Calculations on Ru(cyclo-CCHCHCHCH)(C$_2$H$_5$)(CO)$_2$* → Ru(C$_2$H$_5$)(CO)$_2$* + cyclo-CCHCHCHCH* on Ru(10-15) with harmonic transition-state theory on RPBE//rev-vdW-DF2 (remark: an adsorbate's ring lies on the surface, and has nearly left its metal) yield a decadic logarithm of the forward rate coefficient in s⁻¹ at 200 °C of 12.8, a decadic logarithm of the forward rate coefficient in s⁻¹ at 300 °C of 12.9 and a decadic logarithm of the forward rate coefficient in s⁻¹ at 400 °C of 13.1.